Within SevenNet-l3i5 (machine-learned potential), Li16Ta2N8O (space group R-3) is found to have a volume of 9.8 Å³ per atom.